compound; space group; theory; magnetic moment per atom [μB per atom]
orthorhombic Sr2CuFe2O5; Immm, #71; r²SCAN; 0.0
trigonal VPt3Se8; P-3m1, #164; optB86b-vdW; 0.1